First-principles data

RbMgAuS2 [Cmme]; DFT (r2SCAN) (remark: doubtful); electron effective mass m* 0.44 m_0
Cs2Ga2As2O [#12]; DFT-LDA; lowest zone-centre optic mode frequency (negative when imaginary) 55.71 cm^-1